DFT results

compound & space group & case & theory & length of lattice vector a [Å] & b-axis lattice constant [Å] & lattice parameter c [Å] & minimum O–O separation [Å] \\
\hline
Mg2Ag4Ga2OF13 & Pm & far pair & DFT (r2SCAN) & 7.368 & 7.344 & 10.20 & 3.241 \\